Simulation summary

Q: What does r2SCAN+rVV10 give for Hg₂ZnAs₂ (#19)?
A: The enthalpy of formation is 0.01 eV atom⁻¹.

Task: estimate the r2SCAN+rVV10 result for the (20-1) surface of TiWO4 (C2/m).
Answer: surface energy per unit area 1.42 J m-2

Q: What does r2SCAN meta-GGA give for the (111̄) facet of KNa₄(CN₂)₂(N₃) (#12) (remark: may be polar)?
A: The surface energy per unit area is 0.66 J m-2.

Task: estimate the Boltzmann equation in PET-MAD, on a structure that the potential relaxed and DFT didn't result for BeS (#216) (temperature: 300, grain: 20).
Answer: mean phonon thermal conductivity κph at 300 K from the Peierls-Boltzmann equation with a learned interatomic potential 163.35 W/m·K, maximum directional lattice thermal conductivity κ_lat at T = 300 K (BTE with MLIP force constants) 163.35 W/m·K, smallest principal value of the MLIP-based BTE lattice thermal conductivity tensor at 300 K 163.35 W/m·K, ratio of κL along the most conductive direction to that along the least conductive at 300 K (Boltzmann transport, ML interatomic potential) 1.00, isotopically pure mean κL at 300 K (MLIP, BTE) 177.46 W/m·K and mean relative phonon linewidth at 300 K (BTE, machine-learning potential) 0.32 %

Task: estimate the AMSET without the carriers' screening of phonons (r2SCAN's bands fitted to HSE06's, with spin-orbit coupling) result for delafossite CuInO₂.
Answer: μe (AMSET, 900 K) 16 cm²/(V s), AMSET power factor at 900 K and optimal electron doping 5.2 μW/(cm K²), Seebeck coefficient calculated with AMSET at 900 K and an electron concentration of 10¹⁹ cm⁻³ -333 μV K⁻¹, maximum n-type thermoelectric figure of merit at 900 K for an assumed κL 0.34, AMSET-calculated n-type mobility at 900 K along the axis with the second-highest mobility 17 cm²/(V s) and Fröhlich scattering rate for electrons in the pristine material at 900 K 219.0 per ps

Q: What does r2SCAN+rVV10 give for In₇As₅S₃ (#8)?
A: The average volume per atom is 27.4 Å^3/atom.

Task: estimate the r2SCAN+U result for LiMo₂O₆ (#2).
Answer: B0 110 GPa

Q: What does r2SCAN meta-GGA give for Na₇CN₂ (#164)?
A: The average volume per atom is 27.8 Å^3/atom.

Task: estimate the r2SCAN meta-GGA result for Ta7Re4B4 (Immm).
Answer: density ρ 16.92 g/cm^3, atomisation energy per atom 8.07 eV atom⁻¹ and D(EF) 0.19 per eV per atom

Task: estimate the DD-RSH-CAM with spin-orbit coupling result for BaZnSnWO6 (R3m).
Answer: computed band gap 3.88 eV

Q: What does r2SCAN meta-GGA give for BaMnAsF (#129)?
A: The density ρ is 5.44 g/cm^3, the energy relative to competing phases is -30 meV/atom and the atomisation energy per atom is 4.48 eV atom⁻¹.

Task: estimate the r2SCAN+rVV10 result for MgBe2S3 (R3m).
Answer: rigidity modulus 25 GPa and E 69 GPa

Measurements on ZnGeAs2 (chalcopyrite, I-42d) find a band gap of 1.15 eV (at Γ) and a density of 5.325 g/cm³ (298 K, X-ray).
Task: estimate the HSE06 hybrid DFT result for ZnGeAs₂ (#33).
Answer: computed minimum direct band gap 1.05 eV, density ρ 5.24 g/cm^3 and energy relative to competing phases 10 meV/atom

When ZnAs2 (P21/c) is measured, the bulk modulus is 56 GPa.
Task: estimate the r2SCAN meta-GGA result for ZnAs₂ (#14).
Answer: B0 63 GPa

Q: What does r2SCAN meta-GGA give for Sr₂ScIn₂GaO₈ (#26) (no spin)?
A: The average volume per atom is 12.5 Å^3/atom.

Q: What does r2SCAN meta-GGA give for LuIr₂Be₂ (#139)?
A: The magnetization M is 0.00 μB/atom.

Q: What does r2SCAN+U, at 0 K, by one route give for Li₃MnF₆ (#1)?
A: The spontaneous polarisation is 33.0 μC/cm2.

Q: What does r2SCAN+U give for Li₂PbNiO₄ (#91)?
A: The magnetization M is 0.00 μB/atom.

Q: What does r2SCAN+rVV10 give for CuTeSeI (#14)?
A: The rigidity modulus is 12 GPa and the E is 29 GPa.

Task: estimate the r2SCAN meta-GGA result for Ga₇Ti₂V₇O₃₂ (#1).
Answer: B0 169 GPa

Task: estimate the r2SCAN meta-GGA result for NaTaO2 (R3m).
Answer: computed minimum direct band gap 2.20 eV

Q: What does r2SCAN meta-GGA give for GaGeP (#156)?
A: The B0 is 81 GPa.

Task: estimate the HSE06 hybrid DFT result for Cs2Cr3Hf4Si3O24 (C2).
Answer: computed minimum direct band gap 2.77 eV

Q: What does r2SCAN meta-GGA give for FeAlGe (I4mm)?
A: The B0 is 134 GPa.

Task: estimate the r2SCAN meta-GGA result for BiSbS₃ (#160).
Answer: magnetization M 0.00 μB/atom

Task: estimate the r2SCAN meta-GGA result for Cr₃Al₂Ge₄ (#5).
Answer: density ρ 6.59 g/cm^3, energy relative to competing phases 137 meV/atom, atomisation energy per atom 3.65 eV atom⁻¹ and D(EF) 0.18 per eV per atom

Task: estimate the r2SCANh result for Ti₇SiO₁₆ (#148).
Answer: ε_inf 7.27, frequency of the lowest-lying optic mode at the zone centre -246 1/cm and max. Gamma-point phonon frequency (incl. LO/TO splitting) 794 1/cm

Q: What does r2SCAN+U give for MgMn(BO₃)₂ (#148)?
A: The enthalpy of formation is -2.54 eV atom⁻¹.

Task: estimate the r2SCAN+rVV10 result for the (001) facet of CsIn₅Te₈ (#3) (remark: may be polar).
Answer: surface energy per unit area 0.33 J m-2

Q: What does r2SCAN+U give for Ba₄Ni₃O₉ (#150)?
A: The density ρ is 6.35 g/cm^3 and the energy relative to competing phases is -6 meV/atom.

Q: What does r2SCAN+rVV10 give for Rb₂Te₂ (#55)?
A: The density ρ is 4.54 g/cm^3, the energy relative to competing phases is 27 meV/atom and the atomisation energy per atom is 2.67 eV atom⁻¹.

Task: estimate the r2SCAN+U result for Cu₂Nb₄O₁₁ (#9).
Answer: magnetization M 0.00 μB/atom